Calculated properties

A neutral cesium-site vacancy (14-fold site) in ordered CsSrAs₀.₅Sb₀.₅ [P4mm, #99] (24-atom simulation cell) was studied in LDA (remark: doubtful: the moment doesn't fit the electron count, so bands are partly filled on this k-mesh), where its total spin moment per cell equals 0.632 Bohr magnetons and its largest atomic spin magnetic moment equals 0.113 Bohr magnetons.

A neutral iron-site vacancy in Fe₂MgBa₃O₉ [P-3m1, #164] (30-atom simulation cell) was studied in HSE06, where its calculated widest gap in the density of states around EF equals 1.591 eV, its calculated energy gap between occupied and unoccupied states equals 1.591 eV, its total spin moment per cell equals 2 Bohr magnetons and its largest atomic spin magnetic moment equals 2.758 Bohr magnetons.

Within r²SCAN+rVV10, a chromium atom occupying a gallium lattice site in zinc-blende GaN [F-43m, #216] (12.5% Cr doping) is found to have a total spin moment per cell of 3 Bohr magnetons and a largest atomic spin magnetic moment of 2.491 Bohr magnetons.

ordered Zr₀.₅Ti₀.₅As [P6₃mc, #186] was studied in HISS, where its electronic density of states near the Fermi level (within about 0.4 eV) equals 0.323 states/eV per atom.

AlBa₂SiP (010) [P2₁/m, #11] (thickness t = 13.0 Å) was studied in HSE06, where its electron affinity χ equals 2.41 eV.

Within HSE06, Tl₃Fr₂I₅ (010) [C2/m, #12] (thickness t = 10.1 Å) is found to have an electron affinity χ of 1.61 eV.

Sn₄PbS₅ (100) [I4, #79] (thickness t = 18.3 Å) was studied in HSE06, where its calculated smallest valence-to-conduction band gap at the same k-point equals 1.598 eV.

In experiments on undoped AlAgS2 (chalcopyrite, I-42d), the band gap is 3.13 eV. Within HSE06, an antimony atom occupying an aluminum lattice site in AlAgS₂ [P3m1, #156] (1 out of 9) is found to have a calculated widest gap in the density of states around EF of 1.820 eV and a calculated energy gap between occupied and unoccupied states of 1.820 eV.

Within HSE06+SOC, a neutral Te-on-Bi antisite in a sheet of SiBiTe3 (30-atom cell) (remark: doubtful) is found to have an electron affinity χ of 4.51 eV.

A film with its surfaces parallel to the (001) planes of Ni₂CoMo (~8 Å slab cut parallel to {0001} of the hexagonal parent structure, with Pt occupying the outermost Co sites) was studied in PBEsol, where its average nearest-neighbor distance ⟨dNN⟩ equals 2.466 Å, its thickness t measured between outermost atomic centres equals 6.524 Å and its distance from a substituted site to the nearest host atom in the film equals 2.484 Å.

Within BEEF-vdW, Ga₅NiPdSr [Imm2, #44] is found to have an electronic density of states near the Fermi level (within about 0.2 eV) of 0.302 states/eV per atom.

Within SevenNet-0 (machine-learned potential), Cu₃Ni₂Pt [P-6m2, #187] is found to have a V/N of 12.3 Å3/atom.